Relaxed structures from a DFT study of interstitial H near the interface of amorphous HfO2 on monolayer WS2

They can include metastable forms and reference structures, such as a clean host or a free molecule. Learned potentials proposed many of the starting structures, and made any amorphous part.

A periodic cell (H9Hf46O96S32W16, charge -1), relaxed in r2SCAN+rVV10:
199
Lattice="12.6808 0 0 0 10.9819 0 0 0 19.6542" pbc="T T T"
S 1.405 1.377 1.521
S 4.549 1.381 1.532
S 7.718 1.374 1.493
S 10.917 1.378 1.512
S 6.132 4.114 1.506
S 9.331 4.101 1.498
S 12.513 4.107 1.512
S 10.92 6.847 1.471
S 1.414 6.861 1.515
S 4.539 6.879 1.542
S 7.724 6.863 1.484
S 2.993 9.624 1.519
S 6.14 9.62 1.529
S 9.329 9.631 1.501
S 12.519 9.614 1.477
S 2.978 4.12 1.563
W 9.319 5.948 3.037
W 10.929 8.685 3.026
W 12.495 0.445 3.067
W 2.974 0.461 3.1
W 6.146 0.464 3.085
W 9.312 0.469 3.056
W 1.393 3.197 3.109
W 4.57 3.204 3.104
W 7.733 3.206 3.055
W 10.915 3.209 3.076
W 12.5 5.947 3.063
W 2.982 5.955 3.111
W 6.152 5.952 3.063
W 1.405 8.692 3.067
W 4.568 8.704 3.096
W 7.732 8.69 3.055
S 1.365 1.351 4.645
S 7.735 1.385 4.633
S 10.887 1.363 4.628
S 6.171 4.131 4.637
S 9.317 4.13 4.62
S 12.483 4.135 4.647
S 4.593 6.869 4.647
S 7.746 6.864 4.616
S 10.893 6.862 4.591
S 9.338 9.586 4.573
S 12.495 9.585 4.607
S 4.566 1.371 4.666
S 2.992 4.122 4.682
S 1.387 6.87 4.652
S 2.974 9.604 4.658
S 6.169 9.611 4.652
H 9.018 10.069 6.694
H 11.132 7.366 7.103
O 2.428 1.888 7.166
H 8.966 3.417 7.229
O 12.049 2.537 7.308
O 3.494 6.708 7.253
O 11.884 10.611 7.285
O 12.042 7.431 7.415
O 9.134 10.757 7.358
H 6.313 5.371 7.501
Hf 10.721 1.151 7.572
O 1.492 4.754 7.562
O 6.634 6.284 7.619
O 5.301 3.877 7.758
O 4.267 9.703 7.855
O 8.867 2.804 7.976
O 1.872 9.693 8.004
Hf 3.554 4.863 8.052
Hf 3.063 0.41 8.323
O 5.123 1.041 8.274
Hf 1.072 2.811 8.268
O 10.986 4.874 8.487
O 7.538 8.92 8.506
Hf 12.621 9.22 8.451
Hf 0.036 5.768 8.613
Hf 3.228 8.052 8.642
Hf 6.508 2.586 8.699
Hf 5.938 10.139 8.867
O 1.216 7.479 9.083
O 7.466 0.629 9.246
O 1.025 1.133 9.325
O 2.987 3.31 9.37
Hf 7.15 6.991 9.356
O 10.664 8.794 9.428
Hf 9.065 10.015 9.418
O 10.473 0.674 9.458
O 9.072 6.363 9.485
O 7.352 4.413 9.644
O 5.25 8.027 9.588
Hf 9.492 4.323 9.745
O 3.434 5.978 9.707
O 0.702 4.226 10.018
O 3.13 0.161 10.332
O 0.408 9.673 10.389
O 12.129 6.504 10.485
O 5.895 2.48 10.578
O 11.146 3.177 10.656
O 2.99 8.291 10.849
O 5.754 10.535 10.791
O 8.595 2.592 10.923
O 8.41 8.5 10.867
Hf 10.171 7.308 10.981
Hf 1.141 0.486 11.21
Hf 2.626 3.999 11.204
O 6.476 6.281 11.223
Hf 0.865 7.887 11.226
Hf 10.317 1.536 11.331
Hf 4.492 6.808 11.312
O 8.888 10.878 11.329
Hf 7.12 1.011 11.405
O 4.524 4.651 11.497
O 10.199 5.3 11.482
Hf 6.545 4.169 11.649
Hf 12.139 4.681 11.709
Hf 4.005 10.111 11.846
O 1.472 5.556 11.985
O 1.771 2.312 12.074
O 12.043 0.733 12.245
O 11.604 8.246 12.159
O 5.182 8.529 12.466
O 2.046 10.251 12.535
Hf 8.253 9.267 12.783
O 6.943 2.295 13.002
O 9.264 7.375 13.026
O 4.477 0.556 13.095
O 8.07 4.678 13.059
O 1.477 7.896 13.098
O 7.077 10.797 13.164
O 9.803 1.706 13.307
H 5.668 3.967 13.339
O 3.758 6.551 13.277
O 12.335 3.575 13.407
O 9.939 9.83 13.563
O 2.847 4.03 13.696
O 12.146 6.138 13.672
Hf 1.814 6.083 14.043
Hf 11.041 7.944 14.091
Hf 11.165 0.372 14.169
Hf 1.379 2.619 14.17
Hf 8.498 3.023 14.275
Hf 5.871 0.886 14.426
Hf 8.011 6.265 14.419
Hf 5.037 7.813 14.352
O 7.194 8.318 14.422
Hf 1.595 9.466 14.424
O 5.964 6.013 14.457
O 12.235 9.599 14.595
O 1.736 0.561 14.718
Hf 4.611 4.478 14.721
O 3.535 9.102 14.905
Hf 11.548 4.785 15.198
O 9.961 6.167 15.172
O 4.787 2.458 15.274
O 12.449 1.763 15.38
O 0.935 4.563 15.352
O 1.333 7.54 15.426
O 10.172 3.275 15.459
O 7.508 1.799 15.552
O 7.795 4.517 15.568
O 3.328 5.843 15.659
O 5.721 10.308 15.672
O 10.164 0.552 15.845
O 9.904 8.727 15.916
O 2.272 2.611 16.163
O 11.956 6.557 16.439
O 5.234 7.858 16.426
O 7.851 6.948 16.529
Hf 7.065 8.915 16.614
O 1.62 9.679 16.697
Hf 1.264 0.73 16.752
O 5.244 4.486 16.756
Hf 3.879 9.495 16.907
Hf 11.205 2.103 17.052
Hf 10.133 7.115 17.13
Hf 4.215 2.412 17.217
O 11.805 4.098 17.188
O 8.071 10.542 17.217
Hf 1.21 3.997 17.33
Hf 0.794 7.736 17.288
O 3.315 0.526 17.393
Hf 7.194 5.093 17.375
Hf 10.24 10.188 17.386
O 12.05 0.138 17.451
Hf 7.741 1.577 17.516
Hf 3.749 5.988 17.582
O 1.571 5.932 17.949
O 3.037 7.925 17.896
O 5.811 1.543 18.014
O 0.528 2.229 18.048
O 11.581 8.471 17.971
O 9.729 1.316 18.224
O 7.794 3.454 18.198
O 3.201 3.981 18.155
O 5.641 9.51 18.182
O 9.159 5.662 18.28
O 8.939 8.515 18.297
H 5.823 10.409 18.504
O 5.682 6.155 18.565
H 9.541 4.862 18.66
H 5.854 7.009 18.98
H 8.827 8.332 19.234

A periodic cell (H9Hf46O96S32W16, charge -1), relaxed in r2SCAN+rVV10:
199
Lattice="12.6808 0 0 0 10.9819 0 0 0 19.6542" pbc="T T T"
S 1.391 1.43 1.527
S 4.538 1.435 1.536
S 7.703 1.43 1.502
S 10.904 1.434 1.519
S 6.12 4.172 1.515
S 9.314 4.156 1.504
S 12.495 4.161 1.512
S 1.398 6.914 1.509
S 4.532 6.935 1.546
S 7.705 6.918 1.49
S 10.902 6.903 1.471
S 2.982 9.68 1.521
S 6.124 9.68 1.54
S 9.312 9.688 1.5
S 12.503 9.675 1.478
S 2.965 4.172 1.55
W 9.303 6.005 3.04
W 10.914 8.742 3.026
W 2.961 0.517 3.105
W 6.131 0.522 3.095
W 9.299 0.524 3.062
W 12.483 0.503 3.076
W 1.381 3.253 3.107
W 4.552 3.26 3.104
W 7.718 3.262 3.064
W 10.9 3.265 3.082
W 2.967 6.006 3.103
W 6.136 6.009 3.076
W 12.484 6.002 3.061
W 1.39 8.747 3.063
W 7.719 8.747 3.059
W 4.552 8.757 3.103
S 7.722 1.44 4.641
S 10.874 1.422 4.634
S 6.152 4.184 4.644
S 9.304 4.189 4.626
S 12.473 4.191 4.649
S 1.374 6.924 4.646
S 7.734 6.923 4.62
S 10.88 6.918 4.591
S 9.327 9.641 4.578
S 12.482 9.639 4.607
S 1.357 1.413 4.657
S 4.549 1.431 4.672
S 2.972 4.177 4.676
S 4.564 6.92 4.661
S 2.955 9.658 4.658
S 6.154 9.665 4.659
H 9.066 10.097 6.722
H 11.134 7.444 7.091
H 8.996 3.45 7.171
O 2.477 2.078 7.252
O 12.018 2.592 7.338
O 11.832 10.679 7.252
H 6.261 5.449 7.382
O 12.05 7.531 7.381
O 9.097 10.81 7.368
O 6.722 6.3 7.495
Hf 10.675 1.219 7.592
O 1.561 4.79 7.626
O 3.596 6.618 7.63
O 5.295 3.904 7.773
O 4.271 9.827 7.806
O 8.897 2.834 7.917
O 1.873 9.835 7.971
O 5.163 1.116 8.239
Hf 3.564 4.736 8.307
O 10.975 5.007 8.347
Hf 3.089 0.57 8.368
Hf 0.999 2.88 8.356
Hf 12.616 9.314 8.396
O 7.574 8.939 8.493
Hf 6.578 2.621 8.622
Hf 0.07 5.846 8.586
Hf 3.219 8.248 8.603
Hf 5.982 10.184 8.784
O 1.252 7.557 9.025
O 7.466 0.691 9.238
O 0.997 1.139 9.304
Hf 7.174 6.968 9.258
O 9.117 6.477 9.434
O 10.677 8.877 9.421
O 10.43 0.736 9.48
O 7.453 4.512 9.549
O 5.277 8.032 9.497
Hf 9.056 10.069 9.45
O 2.928 3.212 9.608
Hf 9.583 4.434 9.641
O 0.524 4.278 9.893
O 3.726 5.535 10.2
O 0.385 9.747 10.335
O 3.154 0.295 10.377
O 5.934 2.62 10.459
O 12.2 6.583 10.475
O 11.08 3.211 10.615
O 3.022 8.315 10.692
O 5.803 10.42 10.704
O 8.441 8.558 10.889
O 8.512 2.709 10.994
Hf 10.21 7.387 10.961
O 6.454 6.248 11.139
Hf 1.135 0.541 11.2
Hf 0.887 8.015 11.175
Hf 4.579 7.07 11.279
Hf 6.961 1.061 11.387
Hf 10.237 1.6 11.364
O 10.241 5.376 11.392
O 8.811 10.96 11.354
Hf 2.974 3.993 11.487
Hf 6.845 4.18 11.573
Hf 12.182 4.693 11.659
O 1.508 5.377 11.988
Hf 4.11 10.406 11.974
H 5.121 1.123 12.109
O 1.804 2.294 12.127
O 12.01 0.787 12.214
O 11.639 8.3 12.153
O 4.901 4.159 12.338
O 2.024 10.183 12.422
O 5.107 8.649 12.533
Hf 8.262 9.323 12.787
O 6.887 2.416 13.049
O 9.286 7.413 13.011
O 1.538 7.858 13.026
O 8.196 4.681 13.055
O 3.776 6.489 13.12
O 6.972 10.804 13.131
O 9.804 1.713 13.347
O 12.279 3.577 13.381
O 9.949 9.863 13.557
O 2.778 4.019 13.716
O 12.172 6.142 13.651
O 4.085 0.119 13.79
Hf 1.793 6.066 13.995
Hf 11.07 7.942 14.077
Hf 11.214 0.371 14.166
Hf 1.299 2.607 14.154
O 6.03 5.949 14.215
Hf 8.494 2.995 14.321
Hf 5.792 0.843 14.406
Hf 8.06 6.289 14.402
Hf 5.018 7.726 14.355
O 7.182 8.31 14.396
Hf 1.642 9.455 14.364
Hf 4.644 4.474 14.452
O 12.267 9.574 14.56
O 1.56 0.531 14.652
O 3.488 8.886 14.992
O 4.798 2.522 15.126
O 9.994 6.164 15.147
Hf 11.548 4.767 15.195
O 0.93 4.562 15.336
O 12.407 1.824 15.391
O 1.283 7.526 15.366
O 10.151 3.28 15.519
O 7.792 4.526 15.529
O 3.439 5.856 15.48
O 7.481 1.75 15.557
O 5.749 10.277 15.733
O 10.184 0.532 15.834
O 9.912 8.712 15.898
O 2.258 2.575 16.105
O 11.967 6.521 16.449
O 5.282 7.76 16.402
O 7.87 6.923 16.491
O 5.28 4.509 16.621
Hf 7.089 8.888 16.603
Hf 1.265 0.714 16.725
O 1.637 9.669 16.671
Hf 3.911 9.491 16.885
Hf 11.203 2.101 17.073
Hf 4.229 2.452 17.09
Hf 10.157 7.102 17.121
O 11.826 4.088 17.197
Hf 0.821 7.728 17.243
O 8.081 10.513 17.238
O 3.336 0.528 17.298
Hf 1.227 3.977 17.299
Hf 7.191 5.07 17.343
O 12.062 0.134 17.439
Hf 10.252 10.18 17.376
Hf 7.72 1.545 17.513
Hf 3.809 5.99 17.452
O 3.07 7.907 17.845
O 1.632 5.918 17.852
O 11.606 8.465 17.942
O 5.78 1.579 17.957
O 0.56 2.213 18.043
O 3.248 3.986 18.055
O 9.726 1.285 18.224
O 7.81 3.435 18.161
O 5.673 9.367 18.2
O 9.168 5.65 18.257
O 8.966 8.487 18.294
H 9.545 4.843 18.624
O 5.669 6.101 18.555
H 5.881 10.22 18.608
H 5.827 6.973 18.939
H 8.841 8.291 19.226

A periodic cell (H9Hf46O96S32W16, charge -1), relaxed in r2SCAN+rVV10:
199
Lattice="12.6808 0 0 0 10.9819 0 0 0 19.6542" pbc="T T T"
S 1.358 1.467 1.521
S 4.512 1.471 1.529
S 7.68 1.466 1.505
S 10.873 1.473 1.527
S 6.094 4.205 1.52
S 9.286 4.189 1.516
S 12.462 4.196 1.52
S 1.365 6.946 1.512
S 7.678 6.948 1.494
S 10.872 6.934 1.479
S 4.503 6.969 1.546
S 2.952 9.712 1.512
S 6.098 9.713 1.529
S 9.285 9.726 1.501
S 12.471 9.707 1.476
S 2.936 4.208 1.552
W 9.274 6.038 3.049
W 10.884 8.776 3.028
W 12.453 0.536 3.072
W 2.932 0.551 3.092
W 6.105 0.552 3.088
W 9.271 0.559 3.07
W 1.353 3.288 3.107
W 4.524 3.295 3.103
W 7.688 3.295 3.072
W 10.872 3.299 3.093
W 2.939 6.041 3.104
W 6.105 6.043 3.079
W 12.455 6.036 3.07
W 1.36 8.783 3.06
W 4.526 8.794 3.098
W 7.689 8.782 3.055
S 1.328 1.443 4.646
S 7.689 1.47 4.646
S 10.853 1.453 4.647
S 6.118 4.219 4.648
S 9.272 4.223 4.636
S 1.349 6.962 4.648
S 7.7 6.961 4.624
S 10.851 6.956 4.599
S 2.929 9.695 4.645
S 9.293 9.673 4.578
S 12.454 9.672 4.606
S 4.522 1.458 4.662
S 2.945 4.21 4.676
S 12.449 4.224 4.659
S 4.534 6.962 4.663
S 6.126 9.697 4.653
H 8.992 10.129 6.713
O 2.519 2.015 7.132
H 9.05 3.416 7.187
H 11.151 7.311 7.152
O 11.891 10.661 7.299
O 12.075 7.432 7.403
O 9.144 10.802 7.384
O 12.144 2.525 7.515
H 6.331 5.411 7.476
O 4.42 9.645 7.467
Hf 10.731 1.211 7.616
O 6.722 6.297 7.582
O 1.637 4.724 7.65
O 3.665 6.653 7.667
O 5.34 3.879 7.788
O 1.87 9.675 7.754
O 8.986 2.802 7.938
Hf 3.134 0.348 8.009
O 5.153 1.072 8.166
Hf 3.635 4.783 8.293
Hf 1.203 2.793 8.411
O 11.023 4.972 8.403
Hf 12.631 9.229 8.384
O 7.473 9.006 8.519
Hf 0.136 5.774 8.622
Hf 6.567 2.563 8.683
Hf 3.268 8.291 8.654
Hf 5.816 10.213 8.896
O 1.293 7.514 9.065
O 7.451 0.678 9.273
O 1.454 0.996 9.325
Hf 7.168 7.085 9.29
O 10.651 8.833 9.396
Hf 9.025 10.064 9.423
O 10.458 0.712 9.493
O 9.075 6.406 9.454
O 3.028 3.216 9.581
O 7.464 4.347 9.576
O 5.258 8.041 9.628
Hf 9.594 4.388 9.654
O 3.726 10.304 9.695
O 0.639 4.231 9.959
O 3.655 5.548 10.191
O 0.433 9.733 10.3
O 5.919 2.521 10.547
O 12.201 6.541 10.483
O 11.129 3.171 10.625
Hf 10.196 7.351 10.94
O 3 8.163 10.855
O 8.416 8.525 10.859
O 5.902 10.538 10.912
O 8.558 2.66 11.065
O 6.492 6.208 11.112
H 3.062 0.876 11.243
Hf 0.878 7.977 11.196
Hf 1.155 0.542 11.256
O 8.865 10.919 11.343
Hf 10.294 1.562 11.375
Hf 2.869 3.989 11.437
O 10.253 5.335 11.406
Hf 4.584 6.917 11.364
Hf 7.106 1.073 11.482
Hf 6.811 4.16 11.569
Hf 12.188 4.655 11.682
Hf 3.993 10.171 11.718
O 1.482 5.427 12.025
O 1.52 2.439 12.083
O 11.6 8.283 12.143
O 12.007 0.747 12.275
O 4.838 4.309 12.28
O 1.986 10.12 12.419
O 5.19 8.588 12.508
Hf 8.213 9.294 12.775
O 9.241 7.386 13.003
O 4.523 0.465 13.127
O 6.793 2.456 13.077
O 8.159 4.68 13.062
O 1.435 7.846 13.086
O 3.724 6.547 13.241
O 7.194 10.921 13.278
O 9.766 1.686 13.354
O 12.18 3.599 13.449
O 9.909 9.814 13.558
O 2.759 3.974 13.692
O 12.144 6.154 13.696
Hf 1.756 6.058 14.036
Hf 11.02 7.934 14.069
Hf 11.13 0.336 14.189
Hf 1.24 2.616 14.159
O 5.985 5.975 14.239
Hf 8.489 3.011 14.318
Hf 8.02 6.287 14.413
Hf 5.013 7.796 14.358
O 7.171 8.322 14.425
Hf 1.574 9.431 14.387
Hf 5.845 0.858 14.472
Hf 4.604 4.473 14.457
O 1.65 0.537 14.632
O 12.216 9.565 14.601
O 3.504 9.076 14.897
O 4.764 2.506 15.151
Hf 11.508 4.778 15.213
O 9.957 6.182 15.169
O 0.892 4.539 15.344
O 12.396 1.75 15.393
O 1.342 7.519 15.426
O 10.13 3.267 15.528
O 7.779 4.535 15.54
O 3.356 5.734 15.543
O 7.489 1.798 15.585
O 5.676 10.254 15.701
O 10.136 0.534 15.866
O 9.882 8.72 15.927
O 2.231 2.58 16.124
O 5.205 7.774 16.406
O 11.952 6.535 16.467
O 7.818 6.932 16.513
O 5.264 4.497 16.641
Hf 7.05 8.889 16.626
Hf 1.244 0.715 16.717
O 1.606 9.669 16.673
Hf 3.856 9.493 16.886
Hf 11.183 2.087 17.082
Hf 4.204 2.457 17.108
Hf 10.135 7.115 17.139
O 11.802 4.078 17.205
O 8.035 10.52 17.232
O 3.312 0.524 17.305
Hf 1.203 3.972 17.315
Hf 0.795 7.72 17.284
O 12.036 0.122 17.45
Hf 7.163 5.072 17.355
Hf 10.222 10.178 17.408
Hf 7.713 1.56 17.538
Hf 3.772 5.974 17.48
O 5.764 1.562 17.947
O 1.594 5.908 17.895
O 3.025 7.903 17.852
O 0.531 2.201 18.042
O 11.571 8.464 17.978
O 3.221 3.978 18.089
O 9.71 1.28 18.25
O 7.786 3.444 18.191
O 5.617 9.417 18.188
O 9.143 5.657 18.262
O 8.921 8.496 18.31
H 9.521 4.856 18.643
O 5.643 6.099 18.559
H 5.816 10.289 18.561
H 5.798 6.944 18.999
H 8.796 8.284 19.24

A periodic cell (H9Hf46O96S32W16, net moment 1 μB), relaxed in r2SCAN+rVV10:
199
Lattice="12.6808 0 0 0 10.9819 0 0 0 19.6542" pbc="T T T"
S 7.656 1.404 1.439
S 1.373 1.381 1.522
S 4.522 1.391 1.53
S 10.878 1.366 1.549
S 6.107 4.125 1.51
S 9.306 4.103 1.505
S 12.475 4.104 1.517
S 10.889 6.839 1.463
S 1.383 6.861 1.508
S 4.519 6.896 1.543
S 7.703 6.879 1.485
S 2.976 9.632 1.515
S 6.124 9.638 1.526
S 12.511 9.615 1.478
S 9.328 9.655 1.52
S 2.946 4.121 1.551
W 9.288 5.954 3.042
W 10.947 8.659 3.027
W 12.496 0.425 3.075
W 2.942 0.471 3.096
W 6.135 0.493 3.083
W 9.178 0.538 3.066
W 1.365 3.201 3.109
W 4.537 3.216 3.098
W 7.697 3.196 3.059
W 10.883 3.214 3.09
W 12.465 5.948 3.062
W 2.955 5.956 3.097
W 6.128 5.966 3.067
W 1.39 8.694 3.063
W 4.55 8.723 3.093
W 7.712 8.705 3.053
S 10.846 1.351 4.636
S 6.139 4.143 4.632
S 9.283 4.136 4.63
S 1.37 6.868 4.642
S 4.559 6.881 4.643
S 7.722 6.884 4.614
S 10.864 6.857 4.602
S 9.331 9.611 4.555
S 12.491 9.578 4.61
S 1.345 1.361 4.653
S 4.537 1.383 4.657
S 7.663 1.422 4.695
S 2.964 4.131 4.675
S 12.458 4.139 4.651
S 2.958 9.612 4.652
S 6.151 9.626 4.65
H 8.994 10.086 6.656
H 11.386 7.349 6.831
H 8.976 3.373 7.134
O 2.468 1.977 7.259
O 11.929 10.626 7.324
O 12.077 2.537 7.388
H 6.297 5.414 7.368
O 12.185 7.437 7.374
O 9.161 10.73 7.36
Hf 10.73 1.159 7.495
O 6.661 6.296 7.551
O 3.634 6.595 7.586
O 5.329 3.837 7.737
O 1.575 4.707 7.663
O 4.309 9.712 7.841
O 8.92 2.815 7.931
O 1.907 9.691 8.011
Hf 3.607 4.707 8.194
Hf 3.096 0.43 8.307
O 5.147 1.047 8.264
Hf 1.059 2.795 8.377
O 11.066 4.908 8.396
Hf 12.652 9.211 8.422
O 7.549 8.948 8.49
Hf 6.575 2.568 8.631
Hf 0.111 5.795 8.565
Hf 3.283 8.133 8.697
Hf 5.97 10.177 8.853
O 1.329 7.425 9.116
O 7.484 0.662 9.241
Hf 7.183 7.017 9.252
O 10.442 0.724 9.42
O 1.063 1.077 9.364
O 9.111 6.406 9.395
O 10.7 8.826 9.42
Hf 9.095 10.046 9.396
O 7.433 4.41 9.547
O 3.045 3.194 9.557
Hf 9.571 4.373 9.607
O 5.276 8.021 9.628
O 0.777 4.176 10.11
O 3.634 5.608 10.084
O 3.159 0.038 10.299
O 12.134 6.5 10.411
O 0.452 9.588 10.39
O 5.932 2.54 10.506
O 11.131 3.206 10.565
O 5.794 10.548 10.791
Hf 10.177 7.333 10.935
O 3.064 8.207 10.875
O 8.437 8.535 10.855
O 8.561 2.667 10.981
O 6.549 6.235 11.116
Hf 1.113 0.333 11.19
Hf 0.903 7.779 11.235
Hf 10.309 1.577 11.289
Hf 2.764 4.134 11.29
O 8.866 10.935 11.314
Hf 7.093 1.073 11.403
O 10.189 5.319 11.403
Hf 4.639 6.84 11.406
Hf 6.809 4.173 11.537
Hf 12.14 4.691 11.667
Hf 4.04 10.077 11.828
O 1.46 5.667 11.947
O 11.629 8.186 12.14
O 12.052 0.752 12.178
O 2.194 2.045 12.196
O 4.816 4.482 12.177
H 3.064 1.613 12.453
O 5.289 8.554 12.483
O 2.104 10.211 12.548
Hf 8.236 9.315 12.759
O 4.458 0.639 12.994
O 6.814 2.464 13.009
O 8.143 4.7 13.045
O 9.252 7.41 13.005
O 1.429 7.909 13.132
O 12.549 3.444 13.161
O 7.092 10.9 13.169
O 9.813 1.748 13.279
O 3.733 6.608 13.282
O 9.941 9.852 13.511
O 2.707 4.103 13.587
O 12.138 6.076 13.71
Hf 1.723 6.092 14.053
Hf 11.019 7.982 14.064
Hf 11.161 0.409 14.15
Hf 1.374 2.6 14.221
O 6 6.014 14.234
Hf 8.511 3.048 14.277
Hf 5.841 0.92 14.418
Hf 4.569 4.568 14.421
Hf 8.043 6.314 14.413
Hf 5.06 7.847 14.385
O 7.207 8.355 14.432
Hf 1.575 9.462 14.448
O 12.22 9.634 14.548
O 1.736 0.552 14.718
O 3.514 9.077 14.894
O 4.718 2.559 15.056
O 9.985 6.264 15.186
Hf 11.511 4.867 15.349
O 12.442 1.789 15.356
O 10.193 3.321 15.446
O 0.875 4.537 15.359
O 7.471 1.825 15.509
O 7.834 4.565 15.522
O 1.252 7.532 15.462
O 3.319 5.753 15.554
O 5.669 10.281 15.599
O 10.163 0.59 15.809
O 9.935 8.758 15.895
O 2.264 2.633 16.145
O 5.226 7.808 16.418
O 7.84 6.968 16.507
O 5.276 4.523 16.569
O 11.937 6.499 16.614
Hf 7.065 8.923 16.63
O 1.614 9.684 16.703
Hf 1.287 0.736 16.765
Hf 3.872 9.527 16.893
Hf 11.219 2.097 17.069
Hf 4.241 2.521 17.069
O 8.06 10.57 17.105
Hf 10.118 7.182 17.181
O 3.343 0.558 17.293
O 11.811 4.069 17.26
Hf 7.192 5.094 17.343
Hf 0.803 7.747 17.349
O 12.054 0.154 17.411
Hf 1.223 4 17.355
Hf 10.234 10.225 17.372
Hf 7.728 1.587 17.492
Hf 3.786 6.002 17.495
O 3.035 7.927 17.839
O 5.784 1.588 17.869
O 1.62 5.932 17.917
O 0.564 2.216 18.046
O 11.562 8.528 17.972
O 7.819 3.457 18.131
O 3.256 4.01 18.08
O 5.63 9.531 18.137
O 9.726 1.29 18.19
O 9.141 5.681 18.241
O 8.887 8.582 18.275
O 5.66 6.049 18.531
H 5.798 10.405 18.523
H 9.514 4.945 18.742
H 5.816 6.69 19.235
H 8.79 8.549 19.236
